compound	case	functional	remark	Bader charge of Ne [e]	largest displacement of an atom of the glass [Å]	strain energy of the glass [eV]
low-density amorphous SiO₂ network	one Ne atom, single-cell bottleneck, center-to-nearest-atom distance 3.08 Å in the pristine glass, closest approach 3.08 Å between Ne and O, evaluated at the transition state	r²SCAN+rVV10	the glass is a bond-switching model; the barrier is only a lower bound for its path; a lower path may be missing; the top is approximate, as no saddle converged	-0.01	0.02	0.00